Computed values

Zr3MoAl2N2 (space group P3m1), Bi substituting for Zr (site 1 of 3), 1 in 12
functional: DFT-r2SCAN
DOS near EF (about ±0.4 eV): 0.398 states/eV per atom